An O atom (bonded to 2 In, 1 Ga and 1 Zn; 3.20 Å from the defect) at an O vacancy (charge 0; the missing O was bonded to 1 In, 1 Ga and 1 Zn; nearest metals Ga at 1.5 Å, Zn at 1.7 Å, In at 2.1 Å, Ga at 2.8 Å and Ga at 3.3 Å) in low-density amorphous InGaZnO4 (5.53 g/cm³) was studied in r2SCAN (remark: not checked against measurements; a learned potential made the glass; with the core hole its sign may differ), where its initial-state chemical shift of the O 1s binding energy from its mean in the defect-free film equals 0.23 eV and its change in the atom's initial-state O 1s binding energy on introducing the defect equals -0.04 eV.

Within r2SCAN, an O atom (bonded to 3 In and 1 Ga; 3.33 Å from the defect) at an O vacancy holding one H (charge +1; as H on metal; the missing O was bonded to 3 In and 1 Ga; nearest metals In at 1.9 Å, In at 2.2 Å, In at 2.6 Å, Ga at 2.7 Å and In at 3.8 Å) in amorphous In-Ga-Zn oxide (In:Ga:Zn = 3:2:1) (remark: not checked against measurements; a learned potential made the glass; without the cell's charged background, about 0.2 eV higher per unit of positive charge; with the core hole its sign may differ) is found to have an initial-state chemical shift of the O 1s binding energy from its mean in the defect-free film of 0.19 eV and a change in the atom's initial-state O 1s binding energy on introducing the defect of -0.23 eV.

Within r2SCAN, an O atom (bonded to 3 In; to 4 In without the defect; 2.84 Å from the defect) at an O vacancy holding one H (charge +1; as H on metal; the missing O was bonded to 3 In and 1 Ga; nearest metals In at 2.0 Å, Ga at 2.0 Å, In at 2.7 Å, In at 3.3 Å and Ga at 3.6 Å) in amorphous indium gallium zinc oxide with an atomic ratio of In:Ga:Zn = 2:1:1 (remark: not checked against measurements; a learned potential made the glass; without the cell's charged background, about 0.2 eV higher per unit of positive charge; with the core hole its sign may differ) is found to have an initial-state chemical shift of the O 1s binding energy from its mean in the defect-free film of -0.06 eV and a change in the atom's initial-state O 1s binding energy on introducing the defect of -0.43 eV.

An O atom (bonded to 4 Zn; 3.82 Å from the defect) at interstitial H (charge -1; as H on metal; nearest metals Zn at 1.7 Å, Zn at 1.7 Å, Zn at 2.8 Å, Ga at 2.8 Å and Zn at 3.1 Å) in amorphous gallium-zinc oxide (1:2 Ga:Zn) was studied in r2SCAN (remark: not checked against measurements; a learned potential made the glass; usually not the lowest form at this charge; without the cell's charged background, about 0.2 eV higher per unit of positive charge; with the core hole its sign may differ), where its initial-state chemical shift of the O 1s binding energy from its mean in the defect-free film equals -0.09 eV and its change in the atom's initial-state O 1s binding energy on introducing the defect equals 0.08 eV.

Within r2SCAN, an O atom (bonded to 4 In; 3.45 Å from the defect) at an O vacancy (charge 0; the missing O was bonded to 3 In and 1 Ga; nearest metals In at 2.1 Å, In at 2.1 Å, Ga at 2.2 Å, In at 2.4 Å and In at 2.6 Å) in amorphous indium gallium zinc oxide with an atomic ratio of In:Ga:Zn = 3:1:1 (remark: not checked against measurements; a learned potential made the glass; it may ionize in a larger cell; with the core hole its sign may differ) is found to have an initial-state chemical shift of the O 1s binding energy from its mean in the defect-free film of -0.36 eV and a change in the atom's initial-state O 1s binding energy on introducing the defect of 0.13 eV.

An O atom (bonded to 2 In and 2 Zn; to 2 In and 1 Zn without the defect; 3.75 Å from the defect) at interstitial H (charge -1; as a hydroxyl; nearest metals Zn at 2.6 Å, In at 2.7 Å, In at 2.8 Å, Zn at 2.9 Å and In at 3.1 Å) in amorphous indium-zinc oxide (2:1 In:Zn) was studied in r2SCAN (remark: not checked against measurements; a learned potential made the glass; it may ionize in a larger cell; metals trap two of the electrons, and in HSE06 such forms are almost never as stable as charge +1; without the cell's charged background, about 0.2 eV higher per unit of positive charge; with the core hole its sign may differ), where its initial-state chemical shift of the O 1s binding energy from its mean in the defect-free film equals -0.35 eV and its change in the atom's initial-state O 1s binding energy on introducing the defect equals 0.10 eV.

An O atom (bonded to 3 Ga; 3.71 Å from the defect) at an O vacancy (charge 0; the missing O was bonded to 3 Ga; nearest metals Ga at 1.5 Å, Ga at 1.6 Å, Ga at 2.2 Å, Ga at 3.5 Å and Ga at 3.9 Å) in amorphous In-Ga oxide (In:Ga = 1:5) was studied in r2SCAN (remark: not checked against measurements; a learned potential made the glass; with the core hole its sign may differ), where its initial-state chemical shift of the O 1s binding energy from its mean in the defect-free film equals 1.00 eV and its change in the atom's initial-state O 1s binding energy on introducing the defect equals -0.01 eV.

An O atom (bonded to 1 In and 2 Zn; 3.47 Å from the defect) at an O vacancy holding one H (charge +1; as H on metal; the missing O was bonded to 1 In and 2 Ga; nearest metals Ga at 1.9 Å, Ga at 1.9 Å, In at 2.7 Å, Zn at 3.4 Å and In at 3.5 Å) in amorphous indium gallium zinc oxide with an atomic ratio of In:Ga:Zn = 1:3:2 was studied in r2SCAN (remark: not checked against measurements; a learned potential made the glass; without the cell's charged background, about 0.2 eV higher per unit of positive charge; with the core hole its sign may differ), where its initial-state chemical shift of the O 1s binding energy from its mean in the defect-free film equals -0.52 eV and its change in the atom's initial-state O 1s binding energy on introducing the defect equals 0.10 eV.

An O atom (bonded to 1 In and 2 Ga; 2.77 Å from the defect) at an O vacancy holding one H (charge -1; as H on metal; the missing O was bonded to 1 In and 2 Ga; nearest metals Ga at 1.9 Å, In at 2.5 Å, Ga at 2.7 Å, In at 3.0 Å and In at 3.6 Å) in amorphous indium gallium zinc oxide with an atomic ratio of In:Ga:Zn = 1:2:1 was studied in r2SCAN (remark: not checked against measurements; a learned potential made the glass; metals trap two of the electrons, and in HSE06 such forms are almost never as stable as charge +1; includes a lasting rearrangement of the glass; without the cell's charged background, about 0.2 eV higher per unit of positive charge; with the core hole its sign may differ), where its initial-state chemical shift of the O 1s binding energy from its mean in the defect-free film equals 0.31 eV and its change in the atom's initial-state O 1s binding energy on introducing the defect equals -0.05 eV.

Within r2SCAN, an O atom (bonded to 1 In and 2 Ga; 3.46 Å from the defect) at interstitial H (charge -1; as H on metal; nearest metals Ga at 1.7 Å, Ga at 2.2 Å, In at 2.3 Å, In at 2.9 Å and Ga at 3.1 Å) in amorphous indium-gallium oxide (1:1 In:Ga) (remark: not checked against measurements; a learned potential made the glass; usually not the lowest form at this charge; includes a lasting rearrangement of the glass; without the cell's charged background, about 0.2 eV higher per unit of positive charge; with the core hole its sign may differ) is found to have an initial-state chemical shift of the O 1s binding energy from its mean in the defect-free film of -0.12 eV and a change in the atom's initial-state O 1s binding energy on introducing the defect of -0.29 eV.

Within r2SCAN, an O atom (bonded to 2 In and 1 Zn; to 3 In and 1 Zn without the defect; 3.31 Å from the defect) at an O vacancy holding two H (charge +2; as one H on metal and a hydroxyl; the missing O was bonded to 1 In, 1 Ga and 2 Zn; nearest metals Zn at 1.7 Å, Ga at 2.0 Å, Zn at 2.1 Å, In at 3.0 Å and Ga at 3.4 Å) in amorphous indium gallium zinc oxide with an atomic ratio of In:Ga:Zn = 3:1:2 (remark: not checked against measurements; a learned potential made the glass; includes a lasting rearrangement of the glass; without the cell's charged background, about 0.2 eV higher per unit of positive charge; with the core hole its sign may differ) is found to have an initial-state chemical shift of the O 1s binding energy from its mean in the defect-free film of -0.24 eV and a change in the atom's initial-state O 1s binding energy on introducing the defect of -0.47 eV.

Within r2SCAN, an O atom (bonded to 3 In; to 3 In and 1 Zn without the defect; 3.46 Å from the defect) at interstitial H (charge -1; as H on metal; nearest metals In at 1.8 Å, In at 2.5 Å, In at 2.9 Å, Zn at 3.3 Å and Zn at 3.5 Å) in amorphous indium gallium zinc oxide with an atomic ratio of In:Ga:Zn = 4:1:1 (remark: not checked against measurements; a learned potential made the glass; usually not the lowest form at this charge; includes a lasting rearrangement of the glass; without the cell's charged background, about 0.2 eV higher per unit of positive charge; with the core hole its sign may differ) is found to have an initial-state chemical shift of the O 1s binding energy from its mean in the defect-free film of -0.55 eV and a change in the atom's initial-state O 1s binding energy on introducing the defect of -0.37 eV.